Computed values

Hf2Nb2CN3 (#99)
functional: HSEsol
mean atomic volume: 11.0 Å³/atom